Calculated properties

the B-decorated bcc Mo Σ3(110) twist GB (one solute per 0.84 nm² of boundary area) was studied in RPBE (remark: the same calculation in r2SCAN missed its lab check), where its ΔE<sub>seg</sub> for the lowest-energy segregation site, bulk Mo interstitial reference (negative = attractive) equals -1.17 eV.

Within RPBE, O-segregated Mo(110)/Ru(0001) coincidence interface (Γ = 1/1.05 atoms/nm², 15:16 interface supercell, twisted by 24.7°, Ru lattice strained 3% and 0.9%) (remark: not checked against measurements; an idealized interface, with no sites tried inside the Ru) is found to have a ΔE<sub>seg</sub> for the lowest-energy segregation site, bulk Mo interstitial reference (negative = attractive) of -0.97 eV.